Task: estimate the GFN1-xTB (tight binding) result for Ir7Cd (Fm-3m) (on the lattice of Ir7Ga).
Answer: bulk modulus B_0 269 GPa

Q: What does HSE06 give for AgCr₄MnSe₈ (F-43m, #216) ((001) plane strained biaxially by -2.4%, remaining dimensions unchanged)?
A: The total magnetic moment per atom is 1.1 μB/atom.

Task: estimate the RPA@r²SCAN result for Au₄BaSn (F-43m, #216).
Answer: formation enthalpy -0.4 eV/atom

Task: estimate the r²SCAN result for KLuO₂ (R-3m, #166).
Answer: mass density 5.732 g/cm^3, avg. NN distance r_NN 2.301 Å, unit-cell edge length a 3.417 Å, c-axis length 21.15 Å and mean distance d_avg of the 2 nearest atoms from the K site 2.423 Å

Task: estimate the PBEsol+DMFT result for Cr₅Ir (P4/mmm, #123) (-1.5% biaxial strain parallel to (001)).
Answer: long-time d-shell moment in the paramagnet (maximum over sites) 0.359 Bohr magnetons, largest instantaneous d-shell moment m_inst 2.011 Bohr magnetons and quasiparticle mass enhancement 1.284

Task: estimate the HSE06 result for FeLaSi (P4/nmm, #129) (-1.5% biaxial strain parallel to (100)).
Answer: DOS within ~0.2 eV of E_F 0.757 states/eV per atom, strain-induced change in total energy 3.346 meV per atom and ⟨σ_∥⟩ (tension positive) -1.780 GPa

Q: What does r²SCAN give for Hf4Al3 (P6/mmm) (+3% biaxial strain in the (0001) plane)?
A: The cell volume per atom is 20 Å3/atom.

Q: What does r²SCAN give for Ru₇V (Fm-3m, #225) (with the lattice vectors of VNi₇)?
A: The polycrystalline P-wave velocity is 9.251 km s⁻¹, the S-wave velocity of the polycrystalline material is 4.754 km s⁻¹ and the Debye characteristic temperature from elastic data is 719.0 K.